According to PBE+D4, cubic antiperovskite Ba3NBi has a volume of 35 Å³/atom. According to SevenNet-0+D3(BJ) (machine-learned potential), KNaNb2O6 in R3 has a formation energy of -2.5 eV/atom. At the GLLB-SC level, rock-salt TlBr in Fm-3m, cubic shows a calculated smallest direct gap of 3.591 eV. In experiments on TlBr (Pm-3m), the smallest direct gap is 3.02 eV. At the vdW-DF-C09 level, IrSi2 in Fm-3m, cubic shows a density of states within about 0.2 eV of the Fermi level of 0.342 states/eV per atom and a mean Fermi velocity of 8.171 10⁵ m/s. At the PBEsol level, neutral nickel on the niobium site in NbNiSi in F-43m, cubic (24 atoms per supercell) shows a density of states within about 0.4 eV of the Fermi level of 0.616 states/eV per atom. At the PET-OMAD-S+D3(BJ) (machine-learned potential) level, phenacite-type Ge3N4 shows a volume of 12 Å³/atom. According to PBE, HfSi2N4 in I-42d, tetragonal has a volume of 11 Å³/atom. According to r2SCAN, a neutral Ga-on-S antisite (site 2 of 4) in AlIn3Ga2Te4S4 in Pm (28-atom cell, from the pure elements) has a formation energy of 1.9 eV. At the revPBE level, Fe substituting for Ti in SrTiO3 in R3m (1 in 7) (remark: doubtful: it includes the strain energy of another functional's geometry) shows a substitution energy of 6.4 eV. At the PBE+D3(BJ) level, a neutral sulfur vacancy (3-fold site) in P4S3Se3 in Cm, monoclinic (30 atoms per supercell) shows a density of states within about 0.4 eV of the Fermi level of 0.217 states/eV per atom. At the SCAN level, the (110) surface of chalcopyrite AgGaS2 in I-42d (4.1 Å film) shows an electron affinity of 3.7 eV. At the PET-OMat-S+D3(BJ) (machine-learned potential) level, BiInS3 in Cm shows a formation energy of -0.5 eV/atom. According to PBEsol, CsTaTe3 in P6_3/mmc, hexagonal has a calculated band gap of 0.0 eV. At the MACE-MPA-0 (machine-learned potential) level, the (001) surface of BaSn in Cmcm, orthorhombic (14.2 Å thick) shows a surface energy of 0.5 J/m2. At the r2SCAN level, the (100) surface of rutile TiO2 (9.2 Å thick) shows an electron affinity of 5.3 eV. When TiO2 (rutile, P42/mnm) is measured, the electron affinity is 3.9 eV (approximate). At the PBE level, the neutral oxygen interstitial in HfTe2 in P-3m1, trigonal (27 atoms per supercell) shows a density of states within about 0.4 eV of the Fermi level of 0.232 states/eV per atom.